Compound; Symmetry; Case; Method; Linear-elastic shear modulus [GPa]
carborundum (SiC); F-43m; pure shear stress on the (110) plane in the [1-10] direction; r2SCAN; 141